Calculated properties

When a (001) slab in vacuum with 6 cation layers cleaved from bulk θ-Al2O3 (space group C2/m) (indexed on a 11.8 × 2.9 × 5.6 Å cell, 2×1 cell, with 2 × (O replaced by NH) on each face per 34 Å² cell) is calculated with one-shot HSE06 on r²SCAN+rVV10 orbitals and geometries (remark: this method missed its lab check; sensitive to the arrangement of H; the k-mesh can miss a band edge), the mean bulk-based ionization potential (IP) of the top and bottom surfaces is 7.72 eV.

We ran r²SCAN+rVV10 on a free-standing (101) film of 8 cation layers cut from polar orthorhombic (Pca21) HfO2 (polar axis c, 1×2 cell, with 3 × (OH⁻ added on the positive face and H⁺ added on the negative face) per 73 Å² cell) (remark: not checked against measurements; sensitive to the arrangement of H; the k-mesh can miss a band edge) and found that its ionization energy at the positive polar face is 6.26 eV, its ionization potential (IP) of the negative polar face is 5.43 eV, its EA (positive polar face) is 2.48 eV, its electron affinity χ of the negatively poled surface is 1.65 eV and its computed energy gap (counting any surface states) is 3.78 eV.

When a free-standing (100) film of 4 cation layers cut from non-polar orthorhombic (Pbcn) Hf0.5Zr0.5O2 (indexed on a 4.9 × 5.7 × 5.2 Å cell, Hf and Zr in alternate planes, bare) is calculated with HSE06 on r²SCAN+rVV10 geometries (remark: this method missed its lab check; the k-mesh can miss a band edge), the mean bulk-based ionization potential (IP) of the top and bottom surfaces is 8.72 eV.

When an unsupported 2-cation-layer ZrO2 (111) slab cleaved from the monoclinic P21/c phase (with 4 H2O taken up on each face per 49 Å² cell) is calculated with r²SCAN+rVV10 (remark: not checked against measurements; sensitive to the arrangement of H; the k-mesh can miss a band edge), the IP (average of both sides) is 6.51 eV, the electron affinity referenced to the mean vacuum level of the two surfaces is 1.93 eV and the computed energy gap (counting any surface states) is 4.58 eV.

We ran one-shot HSE06 on r²SCAN+rVV10 orbitals and geometries on a substrate-free cubic CeO2 film (Fm-3m fluorite phase, (100) orientation, 6 cation layers) (with 2 H2O taken up on each face per 29 Å² cell) (remark: not checked against measurements; sensitive to the arrangement of H; the k-mesh can miss a band edge) and found that its IP (average of both sides) is 6.88 eV.

When a freestanding (100)-oriented film of rocksalt AlN (Fm-3m, 8 cation layers thick) (bare) is calculated with r²SCAN+rVV10 (remark: the same calculation in HSE06 missed its lab check; the k-mesh can miss a band edge), the mean bulk-based ionization potential (IP) of the top and bottom surfaces is 4.84 eV.

When a free-standing (10-10) film of 4 cation layers cut from wurtzite (P63mc) ZnO (bare) is calculated with r²SCAN+rVV10 (remark: the same calculation in HSE06 missed its lab check; the k-mesh can miss a band edge), the mean bulk-based ionization potential (IP) of the top and bottom surfaces is 6.31 eV.

We ran r²SCAN+rVV10 on a (001)-oriented freestanding β-Ga2O3 (C2/m) film 5 cation layers thick (indexed on a 12.2 × 3.0 × 5.8 Å cell, bare) (remark: not checked against measurements; the k-mesh can miss a band edge) and found that its ionization potential (IP) at the face with the higher vacuum level is 7.10 eV, its E_vac − E_VBM at the surface with the lower E_vac is 6.95 eV, its electron affinity E_ea of the termination with the higher vacuum energy is 5.48 eV, its electron affinity relative to the lower of the film's two vacuum levels is 5.33 eV and its computed energy gap (counting any surface states) is 1.62 eV.

We ran r²SCAN+rVV10 on a freestanding (100)-oriented film of rocksalt MgO (Fm-3m, 8 cation layers thick) (2×2 cell, with 1 × (O replaced by 2 Cl) on each face per 35 Å² cell) (remark: not checked against measurements; the k-mesh can miss a band edge) and found that its IP (average of both sides) is 7.92 eV, its electron affinity referenced to the mean vacuum level of the two surfaces is 3.50 eV and its computed energy gap (counting any surface states) is 4.42 eV.